1. hexagonal Fe₆BSi₂ (P6̄2m): LDA (remark: doubtful: it includes the strain energy of another functional's geometry) formation energy -0.39 eV/atom
2. monoclinic La₂Hf₂SiO₉ (C2/m), same cell size and shape as La₂Ti₂SiO₉: evGW@r2SCAN theoretical band gap 6.77 eV
3. O1-nickel(IV) oxide, -0.8% [11̄00] uniaxial strain: r2SCAN+D3(BJ) energy relative to the unstrained cell 0.718 meV/atom, uniaxial stress, positive in tension -2.924 GPa
4. tetragonal LaKF₄ (P4/mmm): HSE06 volume 17.3 Å³/atom
5. TiVF6 (I4/mmm), on the lattice of ZrVF6: r2SCAN net magnetic moment 0.00 μB/atom
6. Ta11Mo (Immm): HSE06 density of states within about 0.4 eV of the Fermi level 0.960 states/eV per atom
7. cubic TaPd₇ (Fm3̄m): PBEsol formation energy -0.27 eV/atom
8. monoclinic Cr₂Rh₂CoNi (Pm): r2SCAN volume 11.7 Å³/atom
9. C16 Al₂Cu, -2.4% (100) biaxial strain: r2SCAN density of states within about 0.2 eV of the Fermi level 0.311 states/eV per atom, mean in-plane stress, positive in tension -5.554 GPa
10. monoclinic LuCoGaO₄ (Cm), under 12 GPa pressure: vdW-DF-cx largest spin moment on one atom 2.335 μB
11. Pd4HgO8 (R-3m), on the lattice of Pd4ZnO8: LDA density of states within about 0.4 eV of the Fermi level 0.642 states/eV per atom
12. trigonal Co₃Pd₂ (P3̄m1): PET-OMat-S (machine-learned potential) lowest optical phonon at the zone centre (negative if imaginary) 31.52 cm⁻¹